Simulation summary

When L11 PdAg is calculated with r²SCAN, the heat of formation is -0.08 eV/atom.